Simulation summary

According to AM05, ZnB2GeO6 (R-3) (remark: doubtful) has a reciprocal of the direction-averaged inverse hole effective mass of 1.974 mₑ.
At the DFT-LDA level, orthorhombic BiCsLi4RbSb (No. 25) (remark: doubtful) shows a reciprocal of the direction-averaged inverse hole effective mass of 0.260 mₑ.